First-principles data

V2Rh5Si (Pbam) by r2SCAN meta-GGA => net transport spin polarization along the majority-spin direction 0.00 %, ω_p,min over all directions 1.56 eV, plasma frequency maximized over polarization directions 1.90 eV, ρ_0λ 25.5 10⁻¹⁶ Ω m², (ρλ)_min (best transport axis) 22.6 10⁻¹⁶ Ω m², resistivity times electron mean free path along the axis where the product is largest 31.4 10⁻¹⁶ Ω m²
Mg4Ag2Ga5 (P2/m) by r2SCAN meta-GGA => total magnetic moment per atom 0.00 μB/atom
Zn3SeS2 (Cc), Zn on S's site by the study of a defect in DD-RSH-CAM (with r2SCAN's lattice and size correction) => donor level below the CBM (DD-RSH-CAM) 1.44 eV, E_A − E_VBM of the defect (DD-RSH-CAM) 3.23 eV, min(E_T − E_V, E_C − E_T) for the deepest defect level in DD-RSH-CAM 1.61 eV
SrPd₃Bi₂ (C2/m) by r2SCAN meta-GGA => shear modulus 19 GPa, Young's modulus E 51 GPa
Y6Ir2O (P21/c) by r2SCAN meta-GGA => volume per atom 23.6 Å³ per atom
MoSi2-type Ti₂Zn by r2SCAN meta-GGA => incompressibility 122 GPa
CoGeTe (Pbca), (010) surface, NSP calculation by r2SCAN meta-GGA => surface energy γ 0.87 J/m2
SbPO₂F₆ (P1̄) by r2SCAN+rVV10 => incompressibility 16 GPa
D019 Ti₃In by r2SCAN meta-GGA => shear modulus 49 GPa, Young's modulus E 130 GPa
Cd₃BeS₄ (I4̄2m) by a search for surface states (r2SCAN+rVV10) (remark: may differ on a face or cut of like energy) => computed in-gap extent of unoccupied surface states below the bulk CBM 0.00 eV, computed in-gap extent of occupied surface states above the bulk VBM 0.01 eV, computed part of the energy gap E_g taken up by surface states 0.01 eV
Hg3TeS2 (Cc), neutral Hg vacancy by r2SCAN+rVV10 => ΔM_tot per vacancy 0.00 μB
Ga₄SiO₈ (C2/m), Li at an interstitial site (Liᵢ) by a hydrogen-like model (on r2SCAN's band mass) (remark: a hydrogen-like estimate) => donor level below the CBM 0.04 eV, depth of the defect's deepest level from the nearer band edge 0.04 eV
Ba2HfTiO6 (Fm-3m), ion: H, by: interstitial, directions: 3 by HSE06 (on a learned potential's structures, which DFT didn't relax again where its forces were small, with any size correction from that potential's own relaxations, and in HSE06's lattice) => HSE06 hydrogen interstitial migration energy for three-dimensional diffusion 0.63 eV
Cd2ZnTe2Se (Imm2) by r2SCAN+rVV10 => shear modulus 17 GPa, Young's modulus E 46 GPa
Cu₃Ag₂ (P4/m) by r2SCAN meta-GGA => shear modulus 35 GPa, Young's modulus E 97 GPa
Sr₃Ga₃N₅ (P1̄) by r2SCAN meta-GGA => Wulff-averaged surface energy 0.996 J/m2, proportion of the equilibrium particle surface occupied by the dominant facet type 17 %, flatness of the equilibrium crystal habit 1.22, elongation of the crystal's equilibrium form 1.19, equilibrium morphology sphericity 0.91, E_form (5 nm NP) -0.642 eV/atom
Ba₂CaCu₂HgO₆ (Hg1212) by r2SCAN meta-GGA => computed electronic band gap 0.29 eV
NaSc₄S₅ (Immm) by r2SCAN meta-GGA => elongation of the crystal's equilibrium form 1.09, flatness of the equilibrium crystal habit 1.023, proportion of the equilibrium particle surface occupied by the dominant facet type 56 %, Wulff-averaged surface energy 0.57 J/m2, E_form (5 nm NP) -1.968 eV/atom, equilibrium morphology sphericity 0.83
Cu₂HgSiSe₃S (Cm) by r2SCAN meta-GGA => total magnetic moment per atom 0.00 μB/atom
Na₂Te₄O₉ (P1̄), (010) surface by r2SCAN meta-GGA => IP 6.26 eV
FeCo₄ (I4/m), (121) surface, slab: large by RPBE => E_ads(H) from RPBE -0.47 eV, E_ads(N) from RPBE -0.31 eV, difference in energy of adsorption (H minus N) at the GGA-RPBE level -0.162 eV
AgGeSiP₃ (Cm), O at an interstitial site (Oᵢ) by the study of a defect (r2SCAN, against HSE06's band edges) => E_form (mid-gap Fermi level, growth conditions favoring the defect) 1.90 eV, energy to form the interstitial from its elemental reservoir at a mid-gap Fermi level -2.46 eV
Sc2FeSi2 (C2/m) by r2SCAN meta-GGA => volume per atom 16.4 Å³ per atom
ZrGeTe₃ (R3̄) by r2SCAN meta-GGA => theoretical density 5.81 g/cc, signed distance to the hull of all other phases (positive above) 149 meV atom⁻¹, atomization energy per atom 3.80 eV/atom
Zr₁₆Ta₈AgC₁₆ (P1̄), NSP calculation by r2SCAN meta-GGA => theoretical density 8.74 g/cc, atomization energy per atom 7.53 eV/atom, total density of states (TDOS) at E_F 0.276 per eV per atom
BaCuSe₂ (P4/nmm) by HSEsol => enthalpy of formation -1.27 eV/atom
ScNiAl (P-62m), (11-21) surface, no spin by r2SCAN meta-GGA => surface energy γ 1.61 J/m2
skutterudite CoP₃, Be at an interstitial site (Beᵢ) by r2SCAN meta-GGA (remark: with the framework broken) => single-atom beryllium binding energy in the host -1.18 eV
Mg2CdTe3 (Cc), neutral Te vacancy, Te-rich by r2SCAN+rVV10 => defect formation enthalpy ΔH_f 3.18 eV
Lu₆Al₂C (P4/mmm) by r2SCAN+rVV10 => shear modulus 60 GPa, Young's modulus E 142 GPa
Li2GeOS2 (Cmc21) by HSE06 hybrid DFT => computed minimum vertical gap between the valence and conduction bands 4.41 eV
Li₅Cu₂Ge₂ (P3̄m1), (112̄0) surface by r2SCAN meta-GGA (remark: on (11−20), O next to Li, H to Ge) => r2SCAN dissociative adsorption energy of H₂O (adjacent fragments) -1.94 eV